First-principles data

Q: What does r2SCAN+rVV10 give for the (001) surface of Zn2Sn2Sb3As (C2) (remark: may be polar)?
A: The surface energy is 0.7 J m-2.

Q: What does the Boltzmann equation for a metal (r2SCAN, scaled by Ziman's formula, with PBEsol's spin-orbit correction) give for Re2B (P63/mmc, no. 194) (spin-orbit: if heavy)?
A: The r2SCAN Ziman electron-phonon resistivity at 77 K, SOC-corrected where applicable is 2.44 uOhm cm.

Task: estimate the r²SCAN result for La6MgIn (Fm-3m, no. 225) (species: O2).
Answer: exothermicity of the O2 uptake reaction 12.82 eV per molecule and first-step gravimetric O2 capacity 1.6 %

Q: What does TASK give for Sb2SeS2 (Pnma, no. 62)?
A: The calculated E_g^dir − E_g (TASK) is 0.07 eV.

Q: What does r²SCAN give for InZr3N4 (Pm-3m)?
A: The modulus of rigidity (G) is 117 GPa and the modulus of elasticity is 300 GPa.

Task: estimate the r²SCAN result for Tl8CaO5 (R-3m, no. 166).
Answer: crystal density 9.31 g cm⁻³, formation energy ΔE_cp relative to the most competing phases 2 meV per atom and cohesive energy E_c 3.39 eV atom⁻¹

Q: What does r2SCAN, for the best-conducting or the mean polarisation give for SrY3Te4 (Pm-3m, no. 221)?
A: The energy of the lowest-lying plasmon mode for the most conducting or the mean polarization is 2.03 eV.

Q: What does r²SCAN give for MgRhIn (Fdd2, no. 43)?
A: The average volume per atom is 17 A^3/atom.

Q: What does r²SCAN give for the (01-11) facet of Mg4Cd2SeS5 (P3m1, no. 156) (remark: may be polar)?
A: The surface energy is 0.7 J m-2.

Task: estimate the PBEsol result for Ra4Hg2SnBi (P4/mmm, no. 123).
Answer: B_0 26 GPa

Task: estimate the r²SCAN result for KLaP2Se6 (P21/c).
Answer: r2SCAN electronic dielectric constant 6.08

Task: estimate the r²SCAN result for the (10-12) facet of YAlGe (P63/mmc, no. 194).
Answer: surface energy 1.0 J m-2